- TS3 of F⁻ attack on the Ge-O bond of the Ge(SiH₃)₃-OH cluster model of SiGe in aqueous solution, 3 further explicit waters, etchant at 1 mol/L, associative path; at this point: Ge-O breaks and H transfer: ωB97M-V/SMD//B3LYP-D4 Wiberg bond order (WBO) of the germanium–oxygen bond to the leaving group 0.16, IAO charge on the central Ge atom 0.37 e, leaving-oxygen IAO charge -0.80 e
- TS1 for H₃O⁺ acid hydrolysis of the Ge-O bond in Ge(OH)₃-OGe(OH)₃, a GeO₂ cluster model, in water, 4 further explicit waters, etchant at 1 mol/L, associative path; at this point: Ge-O forms: ωB97M-V/SMD//B3LYP-D4 Wiberg bond order (WBO) of the germanium–oxygen bond to the leaving group 0.73, IAO charge on the central Ge atom 1.76 e, leaving-oxygen IAO charge -0.93 e, Wiberg bond index of the forming Ge–O bond 0.17
- intermediate in the aqueous cleavage of the Ge-O bond of Ge(SiH₃)₃-OH (a cluster model of SiGe) by HF with H₃O⁺, 3 further explicit waters, etchant at 1 mol/L, its parts already together, associative path; at this point: adduct: ωB97M-V/SMD//B3LYP-D4 Wiberg bond order (WBO) of the germanium–oxygen bond to the leaving group 0.18, IAO charge on the central Ge atom 0.32 e, leaving-oxygen IAO charge -0.75 e, Wiberg bond order of the new Ge–F bond 0.42
- transition state of the first step in aqueous-phase Ge-O cleavage of the SiGe model compound GeH(SiH₃)₂-OH by H2O, 3 further explicit waters, in pure water, associative path; at this point: Ge-O forms and 2 H transfers: ωB97M-V/SMD//B3LYP-D4 Wiberg bond order (WBO) of the germanium–oxygen bond to the leaving group 0.40, IAO charge on the central Ge atom 0.43 e, leaving-oxygen IAO charge -0.72 e, Wiberg bond index of the forming Ge–O bond 0.26
- third transition state in the aqueous cleavage of the Ge-O bond of Ge(OH)3-OSiH3 (a cluster model of SiGe's oxide) by water, 2 further explicit waters, in pure water, associative path; at this point: 2 H transfers: ωB97M-V/SMD//B3LYP-D4 Wiberg bond order (WBO) of the germanium–oxygen bond to the leaving group 0.50, IAO charge on the central Ge atom 1.72 e, leaving-oxygen IAO charge -0.97 e
- the first transition state in the aqueous cleavage of the Ge-O bond of Ge(OH)3-OSiH3 (a cluster model of SiGe's oxide) by acid hydrolysis with H3O⁺, 6 further explicit waters, etchant at 1 mol/L, associative path; at this point: Ge-O forms: ωB97M-V/SMD//B3LYP-D4 Wiberg bond order (WBO) of the germanium–oxygen bond to the leaving group 0.71, IAO charge on the central Ge atom 1.77 e, leaving-oxygen IAO charge -0.97 e, Wiberg bond index of the forming Ge–O bond 0.08
- first intermediate in the aqueous cleavage of the Ge-O bond of GeF3-OSi(OH)3 (a cluster model of a silicate of Ge) by OH⁻, 3 further explicit waters, etchant at 1 mol/L, associative path; at this point: adduct: ωB97M-V/SMD//B3LYP-D4 Wiberg bond order (WBO) of the germanium–oxygen bond to the leaving group 0.77, IAO charge on the central Ge atom 1.90 e, leaving-oxygen IAO charge -0.99 e
- transition state in the aqueous cleavage of the Ge-O bond of Ge(GeH3)2(OH)-OGeH3 (a cluster model of germanium's native oxide) by water, 3 further explicit waters, in pure water, direct path with no adduct; at this point: Ge-O forms, Ge-O breaks and 2 H transfers: ωB97M-V/SMD//B3LYP-D4 Wiberg bond order (WBO) of the germanium–oxygen bond to the leaving group 0.26, IAO charge on the central Ge atom 0.86 e, leaving-oxygen IAO charge -0.81 e, Wiberg bond index of the forming Ge–O bond 0.39